At the DFT (PBE) level, NiAs-type chromium antimonide (P = 2.5 GPa) shows a density of states within about 0.2 eV of the Fermi level of 0.575 states/eV per atom, a spin polarisation near the Fermi level of 20.87 % and a largest spin moment on one atom of 2.397 μB. Experimentally, CrSb (B8_1 (NiAs type), P63/mmc) at ambient pressure has an ordered moment of 2.7 μB (for Cr, given as 2S, below Neel point, neutron diffraction). At the r2SCAN meta-GGA level, AlC2Mn2 (Cmmm, no. 65) shows a density of states within about 0.2 eV of the Fermi level of 0.599 states/eV per atom, a spin polarisation near the Fermi level of -1.22 % and a largest spin moment on one atom of 2.242 μB. According to DFT (PBEsol), ordered TaGe0.5Si1.5 (Amm2, no. 38) (constrained to the W2GeSi3 lattice) has a density of states within about 0.2 eV of the Fermi level of 0.269 states/eV per atom. According to DFT-LDA, TaNb4N5 (P-6m2) has a density of states within about 0.2 eV of the Fermi level of 0.104 states/eV per atom. According to r2SCAN meta-GGA, CdF6Si (P4/mmm, no. 123) has a density of states within about 0.2 eV of the Fermi level of 0.063 states/eV per atom. At the DFT (PBEsol) level, BaLu2Zr (P-6m2) shows a density of states within about 0.2 eV of the Fermi level of 1.189 states/eV per atom and a mean Fermi velocity of 2.563 10⁵ m/s. According to r2SCAN meta-GGA, Al4CoNi2Ru (R-3m, no. 166) (+1.6% (0001) biaxial strain) has a density of states within about 0.2 eV of the Fermi level of 0.234 states/eV per atom, a spin polarisation near the Fermi level of 26.31 % and a largest spin moment on one atom of 1.274 μB. At the DFT (PBEsol) level, a sheet of ScInNb2S4Se4 shows a density of states within about 0.2 eV of the Fermi level of 0.187 states/eV per atom. At the AM05 level, GeSi5W3 (Cm, no. 8) shows a density of states within about 0.2 eV of the Fermi level of 0.100 states/eV per atom. At the r2SCAN meta-GGA level, As2BiCu3P (P-6m2, no. 187) shows a density of states within about 0.2 eV of the Fermi level of 0.715 states/eV per atom. According to DFT (PBE), Al2C2Cr3Ti (P3m1, no. 156) has a density of states within about 0.2 eV of the Fermi level of 0.598 states/eV per atom. According to DFT-LDA, Ag2Hg (P63/mmc, no. 194) has a density of states within about 0.2 eV of the Fermi level of 0.312 states/eV per atom. At the DFT (PBEsol) level, Ru (Fm-3m) shows a density of states within about 0.2 eV of the Fermi level of 1.049 states/eV per atom and a mean Fermi velocity of 6.917 10⁵ m/s. According to DFT (PBE), CoOPdS (R3m, no. 160) (remark: doubtful) has a density of states within about 0.2 eV of the Fermi level of 0.373 states/eV per atom. At the DFT (PBE) level, PdAu3Ag (P3m1) (on the lattice of PdAu3In) shows a density of states within about 0.2 eV of the Fermi level of 0.340 states/eV per atom. According to PW91, rocksalt indium monotelluride has a density of states within about 0.2 eV of the Fermi level of 0.509 states/eV per atom and a mean Fermi velocity of 9.135 10⁵ m/s. According to DFT (PBEsol), CSi4 (C2/m, no. 12) (P = 6 GPa) has a density of states within about 0.2 eV of the Fermi level of 0.098 states/eV per atom. At the DFT (PBE) level, fcc rhodium shows a density of states within about 0.2 eV of the Fermi level of 1.363 states/eV per atom, a mean Fermi velocity of 5.887 10⁵ m/s, a shear modulus (Hill average) of 153.9 GPa, a Young's modulus (Hill average) of 385.3 GPa, an elastic constant C11 of 412.9 GPa and an elastic constant C12 of 181.1 GPa. As measured, it has a shear modulus of 147 GPa (fcc, 298 K, annealed), a Young's modulus of 386.4 GPa (fcc), a C11 of 413 GPa (single crystal) and a C12 of 194 GPa (fcc, 300 K). According to DFT (PBE), Zr3Ti3In2C2 (P-4m2) (+2.25% biaxial strain in the (001) plane, other dimensions held) has a density of states within about 0.2 eV of the Fermi level of 0.727 states/eV per atom, an energy relative to the unstrained cell of 15.57 meV/atom and a mean in-plane stress, positive in tension of 6.846 GPa. At the r2SCAN meta-GGA level, MgCrPBr (Pmm2) (+1.5% shear strain between [010] and [001]) shows a density of states within about 0.2 eV of the Fermi level of 0.381 states/eV per atom, a mean Fermi velocity of 2.961 10⁵ m/s, a spin polarisation near the Fermi level of 100 % and a largest spin moment on one atom of 3.715 μB. According to r²SCAN+rVV10, B2 CoFe (Pm-3m) (+2% biaxial strain in the (001) plane, other dimensions held) has a density of states within about 0.2 eV of the Fermi level of 0.306 states/eV per atom, a mean Fermi velocity of 7.241 10⁵ m/s, a spin polarisation near the Fermi level of -11.53 % and a largest spin moment on one atom of 3.083 μB. Measurements on unstrained CoFe (Pm-3m) find an ordered moment of 2.9 μB (for Fe, ordered alloy, neutron diffraction and magnetometer). According to DFT (PBE), CuIn (P4/mmm, no. 123) (starting from the P4/mmm structure) has a density of states within about 0.2 eV of the Fermi level of 0.368 states/eV per atom and a mean Fermi velocity of 11.11 10⁵ m/s. According to r2SCAN meta-GGA, Al2AsIn (P63/mmc, no. 194) (P = 2 GPa) has a density of states within about 0.2 eV of the Fermi level of 0.402 states/eV per atom. According to DFT (PBEsol), Au2Cd3Ni3 (Pmmm, no. 47) (-0.8% (001) biaxial strain) has a density of states within about 0.2 eV of the Fermi level of 0.426 states/eV per atom. At the DFT (PBE) level, ordered NiGe0.5Si0.5 (Pmn21, no. 31) shows a density of states within about 0.2 eV of the Fermi level of 0.313 states/eV per atom. According to DFT (PBE), MgLa2Ni2 (P4/mbm) (+1% biaxial strain in the (001) plane) (remark: doubtful) has a density of states within about 0.2 eV of the Fermi level of 0.788 states/eV per atom. At the r2SCAN meta-GGA level, Ir2N (Fm-3m, no. 225) shows a density of states within about 0.2 eV of the Fermi level of 0.616 states/eV per atom and a mean Fermi velocity of 5.640 10⁵ m/s. At the LAK level, ZrTiMo2Si4 (Pmm2) (+2% uniaxial strain along [001], other dimensions held) shows a density of states within about 0.2 eV of the Fermi level of 0.527 states/eV per atom. At the r2SCAN meta-GGA level, RuNiGe2 (Pmc21) (+1.2% biaxial strain in the (001) plane) shows a density of states within about 0.2 eV of the Fermi level of 0.230 states/eV per atom, an energy relative to the unstrained cell of 3.160 meV/atom and a mean in-plane stress, positive in tension of 3.149 GPa. At the AM05 level, HfO4V (Cmmm, no. 65) (+3% (001) biaxial strain) shows a density of states within about 0.2 eV of the Fermi level of 0.631 states/eV per atom, a spin polarisation near the Fermi level of 100 % and a largest spin moment on one atom of 0.999 μB. At the DFT (PBEsol) level, GaInPSb (P3m1, no. 156) (constrained to the InGaAsSb lattice) shows a density of states within about 0.2 eV of the Fermi level of 0.149 states/eV per atom and a mean Fermi velocity of 3.197 10⁵ m/s. At the DFT (PBE) level, NiAs-type TiSb (P63/mmc) shows a density of states within about 0.2 eV of the Fermi level of 0.930 states/eV per atom.